Calculated properties

| compound | case | theory | remark | mean Cl-Si ICOHP (added Cl bonded to 1 Si) [eV] | mean Cl-Si bond order ICOBI (added Cl bonded to 1 Si) |
|---|---|---|---|---|---|
| 4H-SiC(0001):H (1 ML H on the top Si layer) after substitution of 3.1 H nm⁻² by Cl | periodic surface cell, 0.98 nm² in area | r²SCAN+rVV10 | from a provisional projection; on the hexagonally stacked one of this polytype's two terraces | -7.37 | 0.86 |